First-principles data

| Compound | Theory | Remark | Em of the Ti interstitial/interstitialcy along [1-10] [eV] | Em of the Ti interstitial/interstitialcy along [33-2] [eV] |
|---|---|---|---|---|
| Ti diffusion along the Σ11 (113)[1-10] symmetric tilt grain boundary in fcc Al | DFT-r2SCAN | this method missed its lab check; may depend on the cell's width | 0.69 | 1.51 |